{"formula": "LiF3", "sg": "R-3m", "xc": "hybrid DFT (HSE06)", "remark": "doubtful: two programs disagree under PBEsol", "V/N [Å^3/atom]": 11.4}
{"formula": "LiMoOsGa", "sg": "F-43m", "xc": "hybrid DFT (HSE06)", "incompressibility [GPa]": 213}
{"formula": "MgBeZn4Te6", "sg": "P3m1", "xc": "hybrid DFT (HSE06)", "calculated direct gap Eg,dir [eV]": 2.462}
{"formula": "Mg2ZrO4", "sg": "C2/m", "xc": "DFT (r2SCAN)", "remark": "without LO-TO splitting", "highest phonon wavenumber at q = 0 (without LO–TO splitting) [cm^-1]": 726}